Simulation summary

crystal; space group; system; method; remark; result; experimental value
Sc₄ZnAl₃; #166; (10-11) facet; r2SCAN; -; work function 3.63 eV; -
YRuB₂; #62; -; r2SCAN; -; resistivity at 300 K 213.6 μΩ cm; -
Ag₃TiTe₄; #215; -; r2SCAN+rVV10, with independent particles; -; "film's extinction coefficient k at 365 nm 1.37; film's refractive index n at 365 nm 2.47"; -
CdAlSbTe; #160; (01-15) facet; r2SCAN+rVV10; may be polar; surface energy 0.68 J/m²; -
perovskite LuGaO₃; #62; -; r2SCAN; -; "density 9.12 g/cm³; energy above competing phases 35 meV/atom; cohesive energy 6.11 eV/atom"; LuGaO3 (phase not stated): density = 8.8 g/cm³
Mg2SnSiN4; Pmn21; temperature: 300; Boltzmann equation in PET-MAD, on a structure that the potential relaxed and DFT didn't; -; "share of the lattice thermal conductivity that is tunnelling between modes at 300 K by the Boltzmann equation in a learned potential 0.37 %; share of the heat-carrying phonons' scattering that is by four-phonon collisions at 300 K by the Boltzmann equation in a learned potential 1.8 %; free path beyond which half of the heat is carried at 300 K by the Boltzmann equation in a learned potential 379.5 nm; lattice thermal conductivity along a at 300 K by the Boltzmann equation in a learned potential 45.19 W/(m K); lattice thermal conductivity along b at 300 K by the Boltzmann equation in a learned potential 36.08 W/(m K); lattice thermal conductivity along c at 300 K by the Boltzmann equation in a learned potential 44.47 W/(m K)"; -
YPdAu₂; #59; (001) facet; r2SCAN; -; surface energy 1.02 J/m²; -
Ca₃CdTe₄; #215; (100) facet; r2SCAN+rVV10; -; surface energy 0.50 J/m²; -